Computed values

Formula, Symmetry, System, Theory, Remark, E_vac − E_CBM [eV]
cubic SnPo, "F-43m, #216", "(110)-oriented surface, 5.1 Å thick film", mTASK, -, 3.26
monoclinic La3NOS2, "C2/m, #12", "(110)-oriented surface, 7.8 Å thick film", N12, -, 1.59
α-UO3, "P-3m1, #164", "(10-10)-oriented surface, 16.3 Å thick film", DFT (PBEsol), -, 5.62
orthorhombic AuSnInSe3, "Cmcm, #63", "(110)-oriented surface, 11.5 Å thick film", DFT (PBEsol), -, 4.80
V2MnBr6, C2/m, "sheet, 2 layers", r²SCAN+rVV10, not the ground state, 3.67
hexagonal SrAl2As2, "P63/mmc, #194", "(11-20)-oriented surface, 8.0 Å thick film", r²SCAN+D3(BJ)-ATM, -, 3.15
orthorhombic BaScAuS3, "Cmcm, #63", "(110)-oriented surface, 3.8 Å thick film", DFT (PBEsol), -, 3.45
Ga4GeSb2Te, I-42m, "(100) surface, 15.1 Å film", DFT-LDA, -, 4.06